Computed values

formula  case  functional  remark  energy of the segregated solute minus that of the solute on a substitutional site in bulk RhAl [eV]
Cu_Al at the Σ5 (310)[001] STGB of CsCl-type RhAl  replacing aluminum 1.9 Å from the grain-boundary plane, one solute atom for every 0.84 nm²  r2SCAN  not checked against measurements  0.45
substitutional Cl on Rh sites at the RhAl(110)/O-terminated α-quartz SiO2(0001) coincidence interface  on the most open Rh position, 1 solute per 1.25 nm², 10:6 surface-cell ratio, 0° in-plane rotation, SiO2 under 0.9% and -1.1% strain  r2SCAN  not checked against measurements; an idealized interface, with no sites tried inside the SiO2; the partner has distorted; the solute relaxes over 1 Å off that site  -6.34